{"formula": "AgAu₃In", "sg": "C2/c, no. 15", "xc": "HSE06", "formation energy from the elements [eV per atom]": -0.13}